First-principles data

Calculations on the (001) surface of alpha-cristobalite GeO2 in P41212 (10.8 Å film) with r2SCAN meta-GGA yield an E_vac − E_CBM of 5.65 eV.